compound  system  functional  remark  specific surface energy (mean of both faces) [J m⁻²]  energy above the bulk monoclinic (P21/c) polymorph [meV per cation]  absolute electrostatic potential energy difference between the vacuum regions on either side of the slab [eV]
M-phase (P21/c) HfO2 (001) film with 8 layers of metal ions and vacuum on both sides  after in-plane lattice relaxation, areas referred to the as-cut slab, bare surfaces  r2SCAN on r2SCAN+rVV10 geometries  not checked against measurements  1.6  335.8  0.00